Computed values

At the rev-vdW-DF2 level, the W(CH3)Br/W(110) adsorption system shows a shortest adsorbate-surface W-W bond length of 2.52 angstrom, a minimum adsorbate–surface Br–W distance of 2.76 angstrom, a minimum adsorbate–surface C–W distance of 2.44 angstrom, a minimum adsorbate–surface H–W distance of 2.10 angstrom, a r(W–Br) within the adsorbate of 2.53 angstrom and a r(W–C) within the adsorbate of 2.14 angstrom.